Calculated properties

Within PBE+D3(BJ), CdPtBr6 (space group R-3m) is found to have a density of 4.782 g/cm³, a mean distance to the nearest neighbour of 2.537 Å, a lattice constant a of 11.71 Å, a lattice constant c of 6.908 Å and a mean distance from the Br site to its first shell of neighbours of 2.499 Å.
Within PBE, InGaScAlSe<sub>6</sub> (space group No. 8) is found to have a density of 4.982 g/cm³, a mean distance to the nearest neighbour of 2.546 Å, a lattice constant a of 17.90 Å, a lattice constant b of 3.879 Å, a lattice constant c of 7.369 Å and a β of the conventional cell of 107.9 °.